First-principles data

hydroxyl-terminated α-Al2O3(0001) at a bridging OH coverage of 15.3 nm⁻², C atom (in a molecule with no bond to the surface; bonded to O and 2 C; one of 2 alike) of intact adsorbed acetylacetone (enol), at a coverage of 0.73/nm² | PBEsol ΔSCF on r2SCAN+rVV10 geometries (remark: less sure, as electrons probably drifted into a level that the hole pulls down) | C 1s XPS peak position on a binding-energy scale zeroed at the adsorbate-free surface's vacuum level and calibrated with one measured line 291.83 eV
low-cristobalite SiO2 (101) facet terminated by single silanols at 4.9/nm², C atom (in a molecule with no bond to the surface; bonded to 3 H and C; C-C 1.52 Å) of intact adsorbed Hf(NEtMe)4, at a coverage of 0.61/nm² | r2SCAN ΔSCF on r2SCAN+rVV10 geometries (remark: its lab check passed, but had no case like this; at best metastable, as a reacted form is lower) | C 1s XPS peak position on a binding-energy scale zeroed at the adsorbate-free surface's vacuum level and calibrated with one measured line 290.44 eV